Simulation summary

Compound; Space group; Case; Theory; Result
zinc-blende GeC; F-43m, #216; -; GFN1-xTB (tight binding); atomic volume 12.4 A^3/atom
MnCa6N5; P63/mcm, #193; no spin; DFT (PBEsol); ΔE vs. FM start 709.8 meV per Mn atom